Calculated properties

amorphous In-Ga-Zn oxide (In:Ga:Zn = 1:1:4), metal with a share of the trapped electrons at an O vacancy holding one H (charge -1; with two electrons trapped on metals) by r2SCAN ΔSCF (remark: not checked against measurements; a learned potential made the glass; most sites may ionize in a larger cell; some sites include a lasting rearrangement of the glass; most sites are probably less stable than at charge +1) => 1σ of the In 3d CLS (N = 8 sites with In as that atom) 0.30 eV, 1σ of the Zn 2p CLS (N = 10 sites with Zn as that atom) 0.21 eV
low-density amorphous structure of InGaZnO4 at 5.53 grams per cubic centimetre, nearest metal to an H on metal at an O vacancy holding one H (charge +1) by HSE06 ΔSCF on r2SCAN geometries (remark: not checked against measurements; a learned potential made the glass; some sites aren't minima in HSE06; some sites include a lasting rearrangement of the glass) => 1σ of the In 3d CLS (N = 6 sites with In as that atom) 0.26 eV